First-principles data

amorphous InGaZnO4 of low density (4.75 g/cm³), O atom (bonded to 1 In, 1 Ga and 1 Zn; 3.27 Å from the defect) at an O vacancy holding one H (charge -1; as H on metal; the missing O was bonded to 1 Ga and 3 Zn; nearest metals Ga at 1.7 Å, Zn at 1.8 Å, Zn at 2.1 Å, Ga at 3.7 Å and In at 3.7 Å) by r2SCAN (remark: such values missed their lab check; a learned potential made the glass; it may ionize in a larger cell; metals trap two of the electrons, and in HSE06 such forms are almost never as stable as charge +1) → quadrupole coupling C_Q of ¹⁷O -3.28 MHz, field-gradient asymmetry η 0.89
a-InGaZnO (In:Ga:Zn = 3:1:2), Zn atom (bonded to 4 O at 1.92 to 2.02 Å), pristine, quenched model 3 by r2SCAN (remark: such values missed their lab check; a learned potential made the glass) → quadrupole coupling C_Q of ⁶⁷Zn 19.6 MHz, field-gradient asymmetry η 0.37
mono-Cl-terminated Si(100)-(2×1) (one Cl bonded to each dimer atom), etch step Cl2(g) → Cl (near the surface, with no covalent bond to it) + Cl (on a further Si), with none of the surface's bonds parted (the first reaction of Cl2 near the Si-Ge back bond of (*Ge)SiCl3; once the site has reacted with 2 Cl2; Ge in place of two of the site's Si neighbours), 1.18 nm² surface cell by r²SCAN+rVV10 (remark: not checked against measurements; includes the strain of a crowded layer; the product is barely a minimum) → reaction energy (from the separated reactants to the product) 1.00 eV
gaseous [AlCl2(OH)]2 by PBE0-D3(BJ) → dipole moment 0.01 D, HOMO energy -9.17 eV, computed HOMO-LUMO gap 7.94 eV, zero-point energy 99.2 kJ/mol, standard entropy at 298 K 444 J/(mol K), harmonic wavenumber of the strongest infrared band 929 cm-1